Calculated properties

Sc2CoGe6 (scandium cobalt germanide) [#12], (001) slab by RPBE -> adsorption energy of C by RPBE 3.66 eV, adsorption energy of CH3 by RPBE 0.53 eV, adsorption energy of C less that of CH3 by RPBE 3.13 eV
MoTe (molybdenum telluride) [#176], elements: metals by DFT-r2SCAN -> energy of the cheapest swap of two unlike atoms 5.31 eV